First-principles data

Q: What does HSE12s give for a neutral Te vacancy defect (site 1 of 3) in monoclinic AsSb3Te3 [C2/m, monoclinic] (calculated in a cell of 42 atoms)?
A: The density of states within about 0.4 eV of the Fermi level is 0.174 states/eV per atom.

Task: estimate the DFT-LDA result for the (001) surface of TaRh2 [Cmcm] (9.7 Å film).
Answer: work function 4.7 eV

Task: estimate the HSE result for the (11-20) surface of rhombohedral NiTe [R3m, rhombohedral] (20.7 Å slab) (remark: doubtful: it includes the strain energy of another functional's geometry).
Answer: surface energy 0.3 J/m²

Task: estimate the HSE result for the (010) surface of orthorhombic BPt2 [Pnnm, orthorhombic] (13.9 Å slab).
Answer: work function 5.0 eV

Q: What does HSE give for Ag on the Na site in juangodoyite C2CuNa2O6 [P21/c, monoclinic] (1/8 substitution) (remark: doubtful: it includes the strain energy of another functional's geometry)?
A: The substitution energy is 3.3 eV.

Task: estimate the r2SCAN+D3(BJ) result for Ga substituting for V in MoVSe2Te2 [P-6m2] (1 in 4) (remark: doubtful).
Answer: net spin moment of the cell 3.369 μB

Q: What does r²SCAN give for In substituting for Ga in V2RhGa [I4/mmm] (1 in 8)?
A: The density of states within about 0.4 eV of the Fermi level is 0.685 states/eV per atom.

Q: What does GGA-PBEsol give for Fe6AlGa2B6 [C2/m]?
A: The net magnetic moment is 0.5 μB per atom.

Task: estimate the r²SCAN result for a neutral Pt-on-Ge antisite (8-fold site) in Pt6Ge3Si [C2/m] (30-atom cell).
Answer: density of states within about 0.4 eV of the Fermi level 0.324 states/eV per atom

Task: estimate the r2SCAN+rVV10 result for Al on the Fe site in tetragonal BaFeLa2S5 [I4/mcm, tetragonal] (1/4 substitution).
Answer: calculated widest gap near the Fermi level 0.341 eV and calculated gap between filled and empty levels 0.000 eV

Task: estimate the r²SCAN result for rhombohedral Nb4W3 [R-3m, rhombohedral].
Answer: density of states within about 0.2 eV of the Fermi level 0.782 states/eV per atom

Q: What does GGA-PBEsol give for tetragonal Ag2GeMgSe4 [I-4, tetragonal]?
A: The calculated widest gap near the Fermi level is 0.411 eV and the calculated gap between filled and empty levels is 0.411 eV.

Q: What does r2SCAN+SOC give for O substituting for N (site 3 of 4) in V2W3CN4 [Amm2] (1 in 20) (remark: doubtful: the average over energy may be far from the value at the Fermi level itself, and can even change the other way)?
A: The density of states within about 0.4 eV of the Fermi level is 0.397 states/eV per atom.

Task: estimate the HISS result for Zn on the In site (site 2 of 4) in monoclinic AuInSn [Cm, monoclinic] (1/12 substitution).
Answer: density of states within about 0.4 eV of the Fermi level 0.302 states/eV per atom

Q: What does r²SCAN give for neutral interstitial C in tetragonal Pt6SbZn [P4/mmm, tetragonal] (calculated in a cell of 32 atoms)?
A: The largest shift of a host atom is 0.426 Å.

Q: What does HSE give for Ga on the Zn site in tetragonal In2Se4Zn [I41/amd, tetragonal] (1/4 substitution) (remark: doubtful: it includes the strain energy of another functional's geometry)?
A: The substitution energy is 1.0 eV.

Q: What does r2SCAN+D3(BJ) give for Nb on the Pt site (site 4 of 5) in trigonal ordered PtS0.8Se1.2 [P3m1, trigonal] (with 5% niobium)?
A: The calculated gap between filled and empty levels is 0.000 eV.

Q: What does HSE12 give for trigonal O4SiZn2 [P-3m1, trigonal]?
A: The calculated widest gap near the Fermi level is 4.861 eV and the calculated gap between filled and empty levels is 4.861 eV.
In the lab, O4SiZn2 (willemite, R-3) shows a band gap of 5.4 eV.

Task: estimate the GGA-PBEsol result for hexagonal CdS2Sn [P63mc, hexagonal] (remark: without LO-TO splitting).
Answer: highest zone-center phonon frequency 324 cm⁻¹

Q: What does r2SCAN+D3(BJ)-ATM give for WVO4 [I41md]?
A: The formation energy is -2.4 eV per atom.

Task: estimate the GGA-PBEsol result for a neutral C vacancy defect in hexagonal C2Mo3N2Nb [P-6m2, hexagonal] (32-atom supercell, elemental reference states).
Answer: formation energy 1.9 eV

Task: estimate the N12-SX result for a (11-20) surface slab of KPZn (ca. 8 Å thick, outermost potassium exchanged for rubidium).
Answer: calculated band gap 2.1 eV

Task: estimate the GGA-PBEsol result for Ca substituting for Y in YScO4 [Cm] (1 in 4).
Answer: lattice constant a 6.620 Å, lattice constant b 3.521 Å, lattice constant c 6.011 Å, mean distance from the doped site to its 7 nearest neighbours 2.339 Å and change in volume per atom 0.785 %

Task: estimate the DFT-LDA result for the (110) surface of tetragonal In3Sr4Zn [P4/mmm, tetragonal] (5.6 Å slab).
Answer: work function 2.0 eV

Q: What does optB88-vdW give for Hf3NbAl8 [Cm]?
A: The density of states within about 0.4 eV of the Fermi level is 0.418 states/eV per atom.

Q: What does GGA-PBEsol give for Hg on the Zn site in tetragonal Rh3Zn [I4/mmm, tetragonal] (1/8 substitution)?
A: The density of states within about 0.4 eV of the Fermi level is 0.909 states/eV per atom.

Task: estimate the GGA-PBEsol result for tetragonal NSc4Sn2 [I4/mmm, tetragonal].
Answer: density of states within about 0.4 eV of the Fermi level 0.638 states/eV per atom

Task: estimate the r2SCAN+SOC result for As on the Si site (site 2 of 3) in orthorhombic Ir3La2Si4Ti [C222, orthorhombic] (1/12 substitution) (remark: doubtful: it includes the strain energy of another functional's geometry).
Answer: substitution energy 0.4 eV

Task: estimate the r²SCAN result for the (010) surface of monoclinic Al2NP [Cm, monoclinic] (6.9 Å slab).
Answer: ionization potential 5.6 eV

Q: What does HSE give for Zr on the Ti site in hexagonal La3Sb5Ti [P63/mcm, hexagonal] (1/4 substitution)?
A: The density of states within about 0.4 eV of the Fermi level is 0.246 states/eV per atom.

Task: estimate the PET-OMat-S (machine-learned potential) result for hexagonal GeN3Sc4 [P63/mmc, hexagonal].
Answer: shear modulus (Hill average) 106.6 GPa, Young's modulus (Hill average) 256.5 GPa, elastic constant C11 297.2 GPa, elastic constant C12 83.60 GPa, elastic constant C13 62.50 GPa and elastic constant C33 288.1 GPa

Task: estimate the r²SCAN result for Cd4MgS3Se2 [Cm].
Answer: hole mass (harmonic mean over directions) 0.410 m_e